Calculated properties

1. CaHf2O6Pb [Amm2]: LDA hole mass (harmonic mean over directions) 0.610 m_e
2. Ag3PS4 [I-42m]: BLYP+D3(BJ) (remark: doubtful) hole mass (harmonic mean over directions) 0.771 m_e
3. Bi2Sb4SeTe8 [Cm]: r2SCAN+D3(BJ) hole mass (harmonic mean over directions) 0.154 m_e
4. InN4Sc3 [R-3m]: PBE hole mass (harmonic mean over directions) 0.403 m_e, shear modulus (Hill average) 123.1 GPa, Young's modulus (Hill average) 303.6 GPa, elastic constant C11 382.6 GPa, elastic constant C12 102.1 GPa
5. O2PbSn [Cmc21]: rev-vdW-DF2 hole mass (harmonic mean over directions) 1.393 m_e
6. As2Br3Ca6Cl3 [Pmmm], (001) biaxial strain, ε = -3%: PBEsol hole mass (harmonic mean over directions) 0.335 m_e, energy relative to the unstrained cell 19.09 meV/atom, mean in-plane stress, positive in tension -3.776 GPa
7. MgSnZn2O4 [P-42m], -1.6% uniaxial strain along [001]: PBEsol (remark: doubtful) hole mass (harmonic mean over directions) 1.566 m_e
8. AlN3Y2 [R3]: PBEsol (remark: doubtful) hole mass (harmonic mean over directions) 0.878 m_e
9. Be2CdHgS4 [P3m1]: PBE hole mass (harmonic mean over directions) 0.558 m_e, shear modulus (Hill average) 27.55 GPa, Young's modulus (Hill average) 72.20 GPa, elastic constant C11 86.41 GPa, elastic constant C12 42.36 GPa
10. GaN4Sc3 [R-3m], with the lattice vectors of Sc3InN4: PBEsol hole mass (harmonic mean over directions) 0.618 m_e
11. BaO6SrTi2 [Fm-3m], [110], [001] shear strain component = +3%: PBE hole mass (harmonic mean over directions) 1.213 m_e, energy relative to the unstrained cell 4.106 meV/atom, shear stress 3.462 GPa
12. SnSi2Ge3 [Cc], -1.5% biaxial strain in the (001) plane: r2SCAN+rVV10 hole mass (harmonic mean over directions) 0.134 m_e
13. sulvanite-type Cu3TaSe4 [P-43m], +2.4% uniaxial strain along [111], other dimensions held: LDA+U hole mass (harmonic mean over directions) 0.580 m_e, energy relative to the unstrained cell 2.430 meV/atom, uniaxial stress, positive in tension 1.528 GPa
14. AlGaIn2Mg2O8 [Pm], ε_[001] = +3%, uniaxial: PBE (remark: doubtful) hole mass (harmonic mean over directions) 2.496 m_e
15. Cl3NaTl [Fm-3m]: PBEsol hole mass (harmonic mean over directions) 0.516 m_e
16. AgH2Li [R-3m]: PBE hole mass (harmonic mean over directions) 0.139 m_e
17. AuReO4 [I41/a]: PBEsol (remark: doubtful: it relaxed to a cell whose proportions differ from the given one's by over 8%) hole mass (harmonic mean over directions) 1.713 m_e
18. Sn3SiO8 [R-3], +2.4% biaxial strain in the (0001) plane: mBJ (remark: doubtful) hole mass (harmonic mean over directions) 2.232 m_e
19. O4SiTi [P2]: LDA (remark: doubtful) hole mass (harmonic mean over directions) 2.219 m_e
20. MgO6Si2Zn [R3]: optB88-vdW+U (remark: doubtful) hole mass (harmonic mean over directions) 2.540 m_e
21. InN4Sc2Y [Pmm2], (001) biaxial strain, ε = +2%: r2SCAN hole mass (harmonic mean over directions) 0.386 m_e, energy relative to the unstrained cell 12.29 meV/atom, mean in-plane stress, positive in tension 7.896 GPa
22. pyrochlore Bi2Sn2O7 [Fd-3m], +1% uniaxial strain along [001]: PBE (remark: doubtful) hole mass (harmonic mean over directions) 3.457 m_e
23. CdMgO4Zn2 [P-42m]: PBEsol hole mass (harmonic mean over directions) 0.440 m_e
24. CdGeMgO6Si [R3], (0001) biaxial strain, ε = -1.5%: r2SCAN (remark: doubtful) hole mass (harmonic mean over directions) 1.931 m_e